Simulation summary

Crystal, Space group, Case, Method, Remark, Result
monoclinic Y4O5, P2, -, r²SCAN+rVV10, the magnetic order is undecided, magnetic moment per atom 0.03 Bohr magnetons per atom
MnFe2F8, Cmmm, (010) surface, r²SCAN+U, -, surface energy σ 0.47 J m-2
tetragonal ordered LiIn0.5Al0.5Te2, I-4, -, HSE06, -, calculated bandgap energy 2.58 eV
Mg2Ti2Se5, C2/m, -, r²SCAN+rVV10, the magnetic order is undecided, maximum local magnetic moment 0.80 μ_B; J_s 0.12 T; absolute DOS spin polarization at E_F 100 %; energy of the lowest non-ferromagnetic order relative to the ferromagnetic state 0.0 meV per magnetic atom
triclinic InSnBSe5, P-1, -, r²SCAN+rVV10, -, mass density 5.57 g cm⁻³; energy relative to competing phases 149 meV per atom; atomization energy per atom 3.53 eV per atom
orthorhombic Pd3V2Se8, Pbam, -, r2SCAN, -, compression modulus 29 GPa
orthorhombic Zn2ZrO4, Pbcn, -, r2SCAN, -, heat of formation -2.41 eV per atom
orthorhombic SiNH, Pmn2_1, -, r2SCAN, -, heat of formation -0.73 eV per atom